the aqueous conversion of [Hf(C3H2O4)(OH)2(H2O)3] (distorted pentagonal bipyramidal, singlet, ligand bound by 2 carboxyl O) to [Hf(C3H3O4)(OH)3(H2O)2] (octahedral, singlet, ligand bound by 1 carboxyl O, protonated at carboxyl O), balanced by liquid water; ligand, in any protonation state: malonate
functional: r2SCAN-D4/SMD//B3LYP-D4 with no outer waters
remark: not checked against measurements
standard Gibbs energy change at 25 °C: 13.1 kJ/mol

aqueous conversion of [CuBr(H2O)4]⁺ (square pyramidal, doublet) to [CuBr(H2O)5]⁺ (octahedral, doublet), stoichiometry completed with H₂O(l)
functional: r2SCAN-D4/SMD//B3LYP-D4 with no outer waters
remark: not checked against measurements
standard Gibbs energy change at 25 °C: 5.2 kJ/mol

aqueous conversion of [Hf(HPO4)(H2O)6]²⁺ (dodecahedral, singlet, ligand bound by 2 phosphoryl O, protonated at phosphoryl O) to [Hf(H2PO4)(OH)(H2O)5]²⁺ (pentagonal bipyramidal, singlet, ligand bound by 1 phosphoryl O, protonated at phosphoryl O ×2), balanced by liquid water; ligand, in any protonation state: phosphate
functional: r2SCAN-D4/SMD//B3LYP-D4 with no outer waters
remark: not checked against measurements
standard Gibbs energy change at 25 °C: 0.5 kJ/mol

the aqueous conversion of [Ti(H2NSO3)(OH)3(H2O)2] (distorted octahedral, singlet, ligand bound by 1 amide N) to [Ti(H2NSO3)(OH)3(H2O)2] (octahedral, singlet, ligand bound by 1 sulfuryl O), ligand, in any protonation state: sulfamate
functional: ωB97M-V/SMD//B3LYP-D4 with no outer waters
remark: not checked against measurements
standard Gibbs energy change at 25 °C: -10.7 kJ/mol